(010) rhombohedral HNiOCl surface in R3m, 8.1 Å thick layer by PBEsol => distance between the film's outermost nuclei 7.157 Å, shortest distance between two atoms 0.980 Å